DFT results

Crystal & Space group & System & Theory & WF [eV] \\
\hline
Tc2MoB(112) & Cmcm & - & r²SCAN & 4.9 \\
Rh2Sc3Y2(001) & C2/m & - & GGA-PBEsol & 2.9 \\
Y2PtGe & P21/m & (012) surface & GGA-PBEsol & 3.8 \\
CuZrSiAs(110) & P4/nmm & - & r2SCAN+rVV10 & 4.3 \\
V2TaC(041) & Cmcm & - & r²SCAN & 4.0 \\
TaThGe2(010) & Pnma & - & r2SCAN+rVV10 & 3.6 \\
Fe5Ti(041) & Cmmm & - & r²SCAN & 3.9 \\
Fe5Ge(01-11) & P-3m1 & - & r²SCAN & 4.0 \\
BeMo2B(010) & Amm2 & - & r²SCAN & 4.1 \\
CuAgSe2(100) & C2/m & - & r²SCAN & 5.4 \\
InYCa(10-12) & P6_3/mmc & - & r²SCAN & 3.3 \\
VNi2Ir & P4/mmm & (111) surface & r²SCAN & 5.2 \\